First-principles data

## a-HfO$_{2}$ with a surface OH coverage of 6.7 per nm², MoCl5 adsorbed on a full inhibitor layer of acetylacetone (enol) (bound by Hacac + OH* → C5H7O2* + H2O; 3.3 per nm²), 1.19 nm² periodic slab, gas held at 10 Pa
transition-state theory on HSE06-D3(BJ)//r²SCAN+rVV10 results
remark: not checked against measurements; an electron may have moved between the precursor and the surface; its electronic state is in doubt; one patch of a glass that a learned potential made; the adsorbed precursor is ionized, so this holds only at about one per cell; with estimated vibrations
base-10 logarithm of the equilibrium fractional coverage of the intact adsorbate at 400 °C, without reactions: -6.8

## bare TiN(100) slab, tricarbonyl(trimethylenemethane)ruthenium adsorbed on a full inhibitor layer of diethyl sulfide (bound by Et2S → C2H5S* + C2H5*; 2.2 per nm²), lateral cell area: 1.78 nm²
r²SCAN+rVV10 results
remark: not checked against measurements
molecular adsorption energy, E(surface + molecule) − E(surface) − E(molecule): -0.92 eV

## a-SiO$_{2}$ with a surface OH coverage of 4.1 per nm², HfCl4 adsorbed on a full inhibitor layer of phenylphosphonic acid (bound by PhPO3H2 + OH* → PC6H6O3* + H2O; 3.4 per nm²), less one molecule per cell,, lateral cell area: 1.45 nm²
rev-vdW-DF2//r²SCAN+rVV10 results
remark: not checked against measurements; one patch of a glass that a learned potential made; the slab has a lower form
molecular adsorption energy, E(surface + molecule) − E(surface) − E(molecule): -1.65 eV

## amorphous MoO3 with 4.1 OH per nm² (a model of molybdenum's native oxide), carrying the product of Ru(PhEt)(Et-chd) → Ru(PhEt)* + Et-chd, reaction Ru(PhEt)* + H2 → RuH(PhEt)* + H* (with that H on an atom that held the fragment), 1.46 nm² periodic slab, gas held at 10 Pa
transition-state theory on HSE06-D3(BJ)//r²SCAN+rVV10 results
remark: not checked against measurements; a lower path may exist; a structure isn't fully relaxed; from a constrained structure, not a true saddle; includes a rearrangement of the surface; its electronic state is in doubt; one patch of a glass that a learned potential made; the precursor's own reaction is doubtful; the product can fall back, so it assumes a further step that takes 1 s; with estimated vibrations
lg(r$_{net}$ / s⁻¹) per site, competing pathways excluded, T = 150 °C: -9.3
lg(r$_{net}$ / s⁻¹) per site, competing pathways excluded, T = 250 °C: -9.5
lg(r$_{net}$ / s⁻¹) per site, competing pathways excluded, T = 350 °C: -9.6
lg(r$_{net}$ / s⁻¹) per site, competing pathways excluded, T = 450 °C: -9.7

## H-covered Ru(0001) (1 ML, fcc sites), tricarbonyl(trimethylenemethane)ruthenium adsorbed, 1.01 nm² periodic slab, gas held at 10 Pa
transition-state theory on optB88-vdW//r²SCAN+rVV10 results
remark: not checked against measurements; another reaction may be faster
base-10 logarithm of the equilibrium fractional coverage of the intact adsorbate at 250 °C, without reactions: -8.2

## pristine Mo(110), reaction MoF6 → MoF5* + F* at a full inhibitor layer of 3-hexyne (bound by hexyne → C6H9* + ½ H2; 3.3 per nm²), lateral cell area: 1.54 nm²
rev-vdW-DF2//r²SCAN+rVV10 results
remark: not checked against measurements; the top may be a constrained point on the way into the layer
E$_{TS}$(inhibited) − E$_{TS}$(uninhibited), each at its best site: 2.30 eV

## Si(100)(2×1) saturated with one NH$_{2}$/H pair per dimer (all NH$_{2}$ on one side of the row), methoxo(methyl)bis(methylcyclopentadienyl)hafnium adsorbed, 1.18 nm² periodic slab, gas held at 10 Pa
transition-state theory on rev-vdW-DF2//r²SCAN+rVV10 results
remark: not checked against measurements; crowded by its periodic images
base-10 logarithm of the equilibrium fractional coverage of the intact adsorbate at 250 °C, without reactions: -9.2

## hydroxylated monoclinic ZrO2(-111), with 4.5 bridging OH per nm², carrying the product of Ru(dmbd)(CO)3 → Ru(dmbd)(CO)2* + CO, reaction Ru(dmbd)(CO)2* + H2 → Ru(dmbd)(CO)2(H2) (which leaves the surface), 1.33 nm² cell, gas at 10 Pa
transition-state theory on rev-vdW-DF2//r²SCAN+rVV10 results
remark: not checked against measurements
lg(r$_{net}$ / s⁻¹) per site, competing pathways excluded, T = 150 °C: -2.4
lg(r$_{net}$ / s⁻¹) per site, competing pathways excluded, T = 250 °C: -1.0
lg(r$_{net}$ / s⁻¹) per site, competing pathways excluded, T = 350 °C: -0.1
lg(r$_{net}$ / s⁻¹) per site, competing pathways excluded, T = 450 °C: 0.6

## a-WO$_{3}$ with 4.1 OH/nm² (W native oxide model), reaction C4H10O3P* + H* → C4H10 + HO3P* at a full inhibitor layer of butylphosphonic acid (bound by BuPO3H2 + OH* → PC4H10O3* + H2O; 1.4 per nm²), lateral cell area: 1.46 nm²
transition-state theory on ωB97M-V//r²SCAN+rVV10 results
remark: r2SCAN+rVV10 missed its lab check on layers' densities and losses; a lower path may exist; one patch of a glass that a learned potential made; other bonds change too; with estimated vibrations
lg(r$_{net}$ / s⁻¹) per site, competing pathways excluded, T = 150 °C: -20.5
lg(r$_{net}$ / s⁻¹) per site, competing pathways excluded, T = 250 °C: -14.1
lg(r$_{net}$ / s⁻¹) per site, competing pathways excluded, T = 350 °C: -9.7
lg(r$_{net}$ / s⁻¹) per site, competing pathways excluded, T = 450 °C: -6.6

## pristine W(110), reaction [C2H6N]* + WF6 → F* + [C2H6N]WF5 at a full inhibitor layer of bis(dimethylamino)dimethylsilane (bound by SiMe2(NMe2)2 → SiC4H12N* + C2H6N*; 1.3 per nm²), lateral cell area: 1.48 nm²
rev-vdW-DF2//r²SCAN+rVV10 results
remark: not checked against measurements; other bonds change too
reaction energy before product desorption, relative to the separated reactants: -0.57 eV
reaction energy from the separated reactants to the separated products: 0.39 eV

## amorphous Al2O3 with 7.2 OH per nm², carrying the product of O-H* + Mo(PhEt)2 → O-Mo(PhEt)(PhEt·H)*, reaction Mo(PhEt)(PhEt·H)* + H2 → Mo(PhEt·H)(H2)* + PhEt, 2.22 nm² cell, gas at 10 Pa
transition-state theory on r²SCAN+rVV10 results
remark: not checked against measurements; a lower path may exist; one patch of a glass that a learned potential made; the slab has a lower form; with estimated vibrations
log10(ν / s⁻¹) of the reaction out of the adsorbed state at 250 °C: 11.4
log10[k(250 °C)/s⁻¹] for the adsorbed precursor state reacting: -0.4

## amorphous Si$_{3}$N$_{4}$, surface groups: 4.3 NH$_{2}$/nm² + 4.3 NH/nm², dicobalt hexacarbonyl tert-butylacetylene adsorbed, lateral cell area: 1.16 nm²
rev-vdW-DF2//r²SCAN+rVV10 results
remark: not checked against measurements; a lower, reacted state exists; one patch of a glass that a learned potential made; the slab has a lower form
molecular adsorption energy, E(surface + molecule) − E(surface) − E(molecule): -0.82 eV

## Cu$_{2}$O(100) model of the Cu native oxide, with 5.6 bridging OH sites per nm², reaction Si(nPr)(OMe)3 → Si(nPr)(OMe)2* + OMe* (with one of the surface's OH pulled off it and onto the Si in the product's settled form, so that the unit has no bond to the surface; Si(nPr)(OMe)3 = trimethoxy(propyl)silane), lateral cell area: 1.43 nm²
optB88-vdW//r²SCAN+rVV10 results
remark: r2SCAN+rVV10 missed its lab check on barriers; a lower path may exist
activation barrier relative to the adsorbed state: 1.21 eV
transition-state energy relative to the separated reactants: 0.03 eV

## AlN(0001), with NH2 on three in four of the top Al atoms and NH3 on the rest, carrying the product of N-H* + Ru(dmpd)2 → N-Ru(dmpd)* + Hdmpd, reaction Ru(dmpd)* + H2 → RuH* + Hdmpd, lateral cell area: 1.00 nm²
optB88-vdW//r²SCAN+rVV10 results
remark: not checked against measurements; the polar slab has an unscreened field; the precursor's own reaction is doubtful; the reference surface relaxed to a lower form; the saddle may be that of another motion
activation barrier relative to the adsorbed state: 1.39 eV
transition-state energy relative to the separated reactants: 1.28 eV

## pristine Rh(111), reaction [C4H9S]* + MoCl5 → Cl* + [C4H9S]MoCl4 at a full inhibitor layer of butanethiol (bound by BuSH → C4H9S* + ½ H2; 7.0 per nm²), less one molecule per cell,, 0.99 nm² periodic slab, gas held at 10 Pa
transition-state theory on optB88-vdW//r²SCAN+rVV10 results
remark: not checked against measurements; a higher saddle may lie on the way; a lower path may exist; each molecule is taken to wait as the bound ion; from a constrained structure, not a true saddle; its electronic state is in doubt; r2SCAN+rVV10's magnetism here may be an artefact; the adsorbed precursor is ionized, so this holds only at about one per cell; the reference layer relaxed to a lower form; the true top may be higher; with estimated vibrations
log10[k(400 °C)/s⁻¹] for the adsorbed precursor state reacting: -17.8

## bare Cu(111), bis(ethylcyclopentadienyl)ruthenium adsorbed on a full inhibitor layer of 1,2,4-triazole (bound by triazole → C2H2N3* + ½ H2; 5.4 per nm²), less one molecule per cell,, 1.48 nm² cell
transition-state theory on rev-vdW-DF2//r²SCAN+rVV10 results
remark: not checked against measurements; with estimated vibrations
Arrhenius E$_{a}$ for molecular desorption at 250 °C: 0.56 eV
decadic logarithm of the molecular desorption rate constant in s⁻¹ at 150 °C: 11.6
decadic logarithm of the molecular desorption rate constant in s⁻¹ at 250 °C: 12.9